DFT results

1. Au₄InSrZn, (100)-cut slab, around 7 angstroms thick, outermost gold swapped out for silver: DFT-r2SCAN workfunction 4.02 eV
2. Fe₃NiPt₂ (#12), (100) surface plane, film thickness 19.2 Å: GAM workfunction 4.75 eV
3. Mo₅Nb₄Ti (#123), (110) surface plane, film thickness 6.8 Å: DFT-PBEsol workfunction 4.66 eV
4. alpha-B₂Mo (#191), (112̄0) surface plane, film thickness 4.5 Å: optB86b-vdW workfunction 5.38 eV
5. Sr₂Zn₃ (#64), (110) surface plane, film thickness 9.9 Å: sX-LDA workfunction 2.83 eV
6. CuNiRhZn (#216), (110) surface plane, film thickness 10.2 Å: v2-sregTM workfunction 4.97 eV
7. Fe2CoPt3 (P2/m), (110) surface, 9.2 Å film: r2SCAN+rVV10 workfunction 4.81 eV
8. Cr₄Mo₃V₂ (#164), (101̄0) surface plane, film thickness 14.5 Å: DFT-HSE06 workfunction 4.10 eV
9. CrMo₂N₄V (#156), (112̄0) surface plane, film thickness 4.2 Å: DFT-r2SCAN workfunction 4.05 eV
10. CrNi₄ (#87), (110) surface plane, film thickness 3.9 Å: DFT-PBEsol workfunction 4.72 eV
11. GeRu₃Si₂ (#123), (110) surface plane, film thickness 6.2 Å: DFT (LDA) workfunction 5.12 eV
12. GeO, F replacing O (F_O) in a sheet, site fraction 1/16: DFT-HSE06 (remark: doubtful) workfunction 4.37 eV
13. HfSbSe₄ (#12), 2D slab, layer count 1: rVV10 (remark: doubtful) workfunction 5.85 eV
14. IrTi₂V₂ (#139), (110) surface plane, film thickness 8.6 Å: mBEEF workfunction 4.56 eV
15. CaLaS₂, (110)-cut slab, t_film ≈ 12 Å, surface ∥ parent {100}_cubic, outermost Ca → Sr: DFT-r2SCAN workfunction 1.65 eV
16. CaNiSrZn (#160), (112̄0) surface plane, film thickness 6.3 Å: DFT-HSE06 workfunction 2.99 eV
17. GaLa₃Si (#11), (010) surface plane, film thickness 7.3 Å: HSEsol+SOC workfunction 3.35 eV
18. HLiPd (#123), (110) surface plane, film thickness 9.7 Å: DFT-r2SCAN (remark: doubtful) workfunction 3.08 eV
19. Au7Ag2 (P-31m), (0001) surface, 14.2 Å film: DFT-r2SCAN (remark: doubtful) workfunction 5.05 eV
20. TiRu2Ni3Al4 (P4mm), (110) surface, 6.3 Å film: DFT-PBEsol workfunction 4.68 eV
21. Nb5Ga3, (101) film, about 11 Å thick, with W for the outermost Nb: HISS workfunction 4.46 eV
22. MoV₁₁ (#71), (001) surface plane, film thickness 6.3 Å: DFT-HSE06 workfunction 5.01 eV
23. Ca₂MgSr₂ (#139), (110) surface plane, film thickness 8.8 Å: DFT-r2SCAN workfunction 2.71 eV
24. Mn₂ZnZr₃ (#123), (110) surface plane, film thickness 9.0 Å: WC workfunction 3.62 eV